Computed values

r2SCAN gives a (1 0 0)-oriented monoclinic CuB3SeS3 surface (C2/m, no. 12) an IP of 5.32 eV. r2SCAN predicts that the (10-14) surface of LaNdAl<sub>2</sub>O<sub>6</sub> (R32, rhombohedral) (remark: 4f levels left out) has an IP of 6.48 eV. r2SCAN predicts that the (111) surface of Sr2CeO4 (Pbam) has an IP of 4.25 eV. r2SCAN+rVV10 gives the (0001) surface of SnGeO<sub>3</sub> (R-3, rhombohedral) an IP of 5.35 eV. r2SCAN predicts that the (10-10) surface of Y<sub>2</sub>S<sub>3</sub> (P6<sub>3</sub>/m, hexagonal) has an IP of 5.60 eV. r2SCAN+rVV10 predicts that the (0001) surface of WMoS4 (R-3m) has an IP of 5.41 eV. r2SCAN predicts that the (11-24) surface of KZnAs (P63/mmc) has an IP of 3.78 eV. When SiC (cubic, F-43m) is measured, the ionisation energy is 7 eV (photoemission threshold). r2SCAN predicts that the (410) surface of SiC (Pbca, orthorhombic) has an IP of 5.62 eV. r2SCAN+rVV10 predicts that the (001) surface of Cd4AsP3 (P21) has an IP of 4.66 eV. r2SCAN gives the (001) surface of Zn<sub>2</sub>TiO<sub>4</sub> (P4<sub>1</sub>22, tetragonal) an IP of 6.18 eV. r2SCAN+U+rVV10 gives the (10-11) surface of SrNiO3 (R32) (no spin) an IP of 4.65 eV. r2SCAN+rVV10 gives the (100) surface of PbNb2O6 (Amm2) an IP of 6.00 eV. r2SCAN+rVV10 predicts that the (320) surface of Be<sub>2</sub>TeSe (Pna2<sub>1</sub>, orthorhombic) has an IP of 5.89 eV. r2SCAN+rVV10 predicts that the (010) surface of SrSbO<sub>2</sub>I (Cmcm, orthorhombic) has an IP of 6.22 eV. r2SCAN predicts that the (001) surface of CaTi<sub>2</sub>O<sub>5</sub> (Pmmn, orthorhombic) has an IP of 5.73 eV. r2SCAN gives the (010) surface of InO (Pbca) an IP of 5.87 eV. r2SCAN+rVV10 predicts that the (001) surface of Cs<sub>3</sub>In<sub>2</sub>BiAs<sub>2</sub> (Cmce, orthorhombic) has an IP of 1.97 eV. r2SCAN+rVV10 predicts that the (0001) surface of Ca<sub>2</sub>(O<sub>2</sub>)Cl<sub>2</sub> (P-3m1, trigonal) has an IP of 8.09 eV. r2SCAN gives the (001) surface of Sn<sub>4</sub>WO<sub>11</sub> (P2<sub>1</sub>/c, monoclinic) an IP of 8.25 eV. r2SCAN gives the (11-20) surface of GaGeP (P3m1, trigonal) an IP of 5.18 eV. r2SCAN+U+rVV10 predicts that the (100) surface of CuTaCOF<sub>6</sub> (P2<sub>1</sub>3, cubic) has an IP of 7.75 eV. r2SCAN+rVV10 gives the (10-14) surface of CaGa<sub>2</sub>As<sub>2</sub> (R-3m, rhombohedral) an IP of 3.45 eV. r2SCAN gives the (001) surface of CaTeO<sub>3</sub> (Pnma, orthorhombic) an IP of 6.04 eV. r2SCAN predicts that the (100) surface of WO3 (Fd-3m) has an IP of 8.77 eV.